{"formula": "C10H24Ga2I6P2", "sg": "P-1", "xc": "r2SCAN+rVV10", "gallium 4s occupation number per atom": 1.1, "occupied Ga 4s band center relative to the valence band maximum [eV]": -6.75, "gallium 4p occupation number per atom": 1.9, "carbon 2p occupation number per atom": 3.4, "phosphorus 3p occupation number per atom": 2.9, "hydrogen 1s occupation number per atom": 0.7}
{"formula": "YAgAuSi2", "sg": "I-4m2", "xc": "r2SCAN meta-GGA", "silicon 3p occupation number per atom": 3.2, "occupied Si 3p band center relative to the Fermi level [eV]": -4.04}
{"formula": "YZn11Si", "sg": "C2/m", "xc": "r2SCAN meta-GGA", "intensity reflection coefficient at 450 nm [%]": 72, "intensity reflection coefficient at 550 nm [%]": 71, "intensity reflection coefficient at 633 nm [%]": 69, "intensity reflection coefficient at 650 nm [%]": 69}
{"formula": "C9H12N6O5", "sg": "P-1", "xc": "r2SCAN+rVV10", "carbon 2p occupation number per atom": 2.3, "occupied C 2p band center relative to the valence band maximum [eV]": -6.22, "hydrogen 1s occupation number per atom": 0.6, "occupied H 1s band center relative to the valence band maximum [eV]": -6.47, "oxygen 2p occupation number per atom": 4.6, "occupied O 2p band center relative to the valence band maximum [eV]": -3.87}
{"formula": "ordered Hf0.875Zr0.125O2", "sg": "P1", "xc": "HSE06 hybrid DFT", "theoretical band gap [eV]": 5.9}
{"formula": "La3Rh2Ge4", "sg": "C2/m", "xc": "r2SCAN meta-GGA", "CIELAB lightness L*": 73, "colour parameter a*": -1, "b* value": -1, "chroma C*": 2}
{"formula": "Mn3B7O13F", "sg": "R3c", "xc": "r2SCAN+U shifted to the HSE06 gap", "photon energy hν at the 1 per micron onset of direct absorption [eV]": 6.05, "theoretical absorption onset relative to the band gap [eV]": 0.80, "photon energy hν at the 10 per micron onset of direct absorption [eV]": 7.39, "direct absorption coefficient at 589 nm [per μm]": 0.00, "ideal solar cell efficiency for a 0.5 μm thick absorber with direct absorption only [%]": 0.0}
{"formula": "Sr8P5Te", "sg": "I-4", "xc": "r2SCAN+rVV10", "phosphorus 3p occupation number per atom": 4.9, "occupied P 3p band center relative to the Fermi level [eV]": -0.79, "tellurium 5s occupation number per atom": 1.8, "occupied Te 5s band center relative to the Fermi level [eV]": -10.60, "tellurium 5p occupation number per atom": 5.3, "occupied Te 5p band center relative to the Fermi level [eV]": -2.31}
{"formula": "KAgYBr5", "sg": "C2/c", "xc": "HSE06 hybrid DFT", "theoretical minimum vertical gap between the valence and conduction bands [eV]": 4.36, "theoretical band gap including spin-orbit coupling [eV]": 4.32}
{"formula": "BaCu2Sn", "sg": "P63/mmc", "xc": "r2SCAN meta-GGA", "Ba 5d PDOS at EF (states/eV/Ba atom)": 0.64, "Cu 3d PDOS at EF (states/eV/Cu atom)": 0.066, "Sn 5s PDOS at EF (states/eV/Sn atom)": 0.025, "Sn 5p PDOS at EF (states/eV/Sn atom)": 0.30}
{"formula": "Ag5ZnGa4", "sg": "C2/m", "xc": "r2SCAN meta-GGA", "zz component of the Zn electric-field-gradient tensor in its principal axis system [×10²¹ V/m²]": -3.29, "asymmetry parameter of the electric field gradient at Zn": 0.42, "magnitude of e²qQ/h at the Zn site [MHz]": 9.69, "highest Zn NQR frequency [MHz]": 2.82}
{"formula": "EuRu2GeAs", "sg": "I4mm", "xc": "r2SCAN meta-GGA", "ε2 at 0.5 eV excluding the intraband (Drude) term": 46, "ε2 at 0.75 eV excluding the intraband (Drude) term": 26, "ε2 at 1 eV excluding the intraband (Drude) term": 15, "ε2 at 1.25 eV excluding the intraband (Drude) term": 14, "ε2 at 1.5 eV excluding the intraband (Drude) term": 14, "ε2 at 2 eV excluding the intraband (Drude) term": 15}
{"formula": "Rb2Zn2SbAs", "sg": "P-6m2", "xc": "r2SCAN+rVV10", "electronic density of states at the Fermi level N(EF) [per eV per atom]": 0.009}
{"formula": "Ba3ScTa2O9", "sg": "P-3m1", "xc": "r2SCAN meta-GGA", "density of states at the Fermi level with spin-orbit coupling [per eV per atom]": 0.22}
{"formula": "Rb3NaPb2F9", "sg": "P-3m1", "xc": "r2SCAN meta-GGA", "ε1 at 633 nm": 1.3, "imaginary part of the relative permittivity at 633 nm": 0.57}
{"formula": "MgInSn2", "sg": "Cmcm", "xc": "r2SCAN meta-GGA", "spectral width of the hyperbolic regime [eV]": 0.00, "mean imaginary part of the interband dielectric function from 800 to 2500 nm": 62}